DFT results

| Crystal | Space group | System | Theory | Remark | Result |
|---|---|---|---|---|---|
| InGaZnO4 | P2/m, #10 | vacancy–Sn defect pair (V_Zn–Sn_In), cations ordered, In site, first shell of 6 O with mean distance 2.19 Å, m_tot = 1 μB at q = 0 and 0 μB at q = -1 | HSE06 + one-dimensional multiphonon theory | one charge is never the lowest (negative U); the carrier changes its orbital on the way; such values missed their lab check badly, and real capture can be far faster | direct multiphonon capture cross-section at 300 K (electron capture at charge 0) 1.7e-18 cm²; direct multiphonon capture cross-section at 150 K (electron capture at charge 0) 5.4e-19 cm²; direct multiphonon capture cross-section at 450 K (electron capture at charge 0) 3.4e-18 cm²; direct multiphonon capture coefficient at 300 K (electron capture at charge 0) 4.1e-11 cm³/s; activation energy of the capture cross-section near 300 K (electron capture at charge 0) 0.05 eV |
| m-ZrO2 | - | substitutional Tc impurity at the Zr site, spin state with total moment 2 μB for defect charge +1 and 3 μB for defect charge 0 | DD-r²SCAN + one-dimensional multiphonon theory with HSE06 coupling | the host also self-traps holes; from an extrapolated curve; depends on where the coupling is taken; such values missed their lab check badly, and real capture can be far faster | direct multiphonon capture cross-section at 300 K (hole capture at charge 0) 1.6e-17 cm² |